DFT results

LiY18Cu5Si6S42 in No. 146 by r2SCANh => enthalpy of formation -1.8 eV per atom
one-dimensional long-period superstructure PdCu3 in No. 123, (112) slab by DFT (r2SCAN) => specific surface energy 1.8 J m-2
La4N3S in No. 166, (01-18) slab by DFT (r2SCAN) => specific surface energy 0.7 J m-2
Ag2VO2(AsO4) in P-1 by hybrid DFT (HSE06) => calculated minimum vertical gap between the valence and conduction bands 2.96 eV
Ba2PtSi3 in No. 69 by DFT (r2SCAN) => calculated density 6.00 g cm⁻³, decomposition energy (negative if stable) 14 meV per atom, E_coh 4.71 eV per atom, DOS at EF 0.54 per eV per atom
SO2F2 in No. 92 by DD-RSH-CAM => calculated difference between the lowest direct and fundamental band gaps (E_dir − Eg) in DD-RSH-CAM 0.20 eV
Pb16Ti15MoO48 in No. 42 by DFT (r2SCAN) => elastic shear modulus 43 GPa, tensile modulus 109 GPa
Ca16Cr15SeO48 in No. 2 by r2SCAN+U => calculated density 4.47 g cm⁻³, decomposition energy (negative if stable) 54 meV per atom
Sc4GaS2 in No. 63, (012) slab by DFT (r2SCAN) => WF 3.8 eV
Hg2Sn2SbP3 in C2 by r2SCAN+rVV10 => volume 27 A^3/atom
Sc4Pd3Cu in P4/mmm, (104) surface by DFT (r2SCAN) => specific surface energy 1.3 J m-2
Hf3SnO8 in No. 3, ion: O, by: vacancy, directions: 3 by r2SCAN (on a learned potential's structures, which DFT didn't relax again where its forces were small, with any size correction from that potential's own relaxations) => migration barrier Em for 3D O diffusion by the vacancy mechanism 1.19 eV